Task: estimate the r²SCAN+D3(BJ)-ATM result for SiGe5O12 in P1, triclinic (remark: doubtful: it includes the strain energy of another functional's geometry).
Answer: alloy formation enthalpy from the C2/c parent compounds SiO2 and GeO2 5.337 meV/atom

Q: What does HSE06 give for Si2GeO6 in Cc (remark: doubtful: it includes the strain energy of another functional's geometry)?
A: The alloy formation enthalpy from the C2/c parent compounds SiO2 and GeO2 is 7.315 meV/atom.